With r2SCAN, we obtain for the (010) surface of Sn$_{13}$Co$_{2}$ (space group P$\bar{1}$) (spin-unpolarized) a surface energy of 0.55 J/m².

Calculations on calcite-type FeBO$_{3}$ (element: Li) with the filling of voids (a learned potential's choice of filling) yield a Li atoms taken up per formula unit of 1.

Calculations on Cs$_{3}$TlMo$_{2}$S$_{6}$O$_{24}$ (space group P$\bar{3}$) with r²SCAN+U (remark: the magnetic order is undecided) yield a largest atomic moment of 1.81 μB, a magnetisation of 0.12 T and a lead of parallel spins over the best other order of 0.0 meV per magnetic atom.

With r²SCAN+D4, we obtain for Pt$_{5}$Li$_{14}$B$_{10}$C$_{10}$ (space group R$\bar{3}$m) a net magnetic moment of 0.00 μB per atom.

Calculations on the (0001) surface of Nb$_{2}$Hf$_{5}$C$_{6}$O$_{2}$ (space group R$\bar{3}$m) with r2SCAN yield a work function of 5.13 eV.

Calculations on KPbBiTeO6 (space group P1) with r2SCAN yield a net magnetic moment of 0.00 μB per atom.

Calculations on CoTiGe (space group Pnma) with r2SCAN yield a shear modulus of 74 GPa and a Young's modulus of 193 GPa.

Calculations on MnFeAl3Si (space group Amm2) with HSE06 yield a calculated least direct gap of 0.21 eV.

With r2SCAN, we obtain for RuHg$_{6}$Ag$_{16}$LiSi$_{8}$O$_{32}$ (space group P1) a density of 7.06 g/cm³, an energy above competing phases of 106 meV/atom and a cohesive energy of 4.17 eV/atom.

With r²SCAN+rVV10, we obtain for ordered Sn$_{0.125}$Ge$_{0.75}$Si$_{0.125}$ (space group P$\bar{4}$2m) a density of 5.12 g/cm³, an energy above competing phases of 43 meV/atom and a cohesive energy of 4.04 eV/atom.

With r2SCAN, we obtain for the (110) surface of In2P3N7 (space group C2/c) (remark: perhaps lowered by a distortion) a surface energy of 1.03 J/m².

With GW (G0W0@r²SCAN), we obtain for HfLa$_{2}$Te$_{4}$Se (space group Pnma) (start: r²SCAN) a calculated band gap of 1.33 eV.

With r2SCAN, we obtain for W$_{3}$HfN$_{6}$ (space group P6$_{3}$/mcm) a shear modulus of 145 GPa and a Young's modulus of 362 GPa.

With HSE06, we obtain for Ba10V6O25 (space group P-6) a calculated least direct gap of 3.68 eV.

Calculations on the (112) surface of AgBa$_{8}$Li$_{3}$Na$_{4}$Te$_{8}$F$_{8}$ (space group P$\bar{4}$2m) with r²SCAN+rVV10 yield a surface energy of 0.58 J/m².

With r2SCAN, we obtain for Ir$_{2}$La$_{2}$O$_{7}$ (space group Imma) a shear modulus of 71 GPa and a Young's modulus of 190 GPa.